Simulation summary

CeGdSe$_{4}$S$_{2}$ in Amm2, No. 38 / r2SCAN+rVV10 / EFG tensor eigenvalue V$_{zz}$ for Gd 1.59 ×10²¹ V/m² / gadolinium electric field gradient (EFG) asymmetry parameter 0.11 / absolute value of the nuclear quadrupole coupling constant of gadolinium 48.9 MHz / Gd NQR frequency ν$_{NQR}$ (highest line) 24.5 MHz
LaYIr$_{2}$Ga$_{4}$ in Amm2, No. 38 / r2SCAN meta-GGA / absorption cross section per unit volume of a small sphere in water from 400 to 700 nm 16 μm²/μm³ / absorption cross section per unit volume of a small sphere in water from 700 to 1350 nm 5.6 μm²/μm³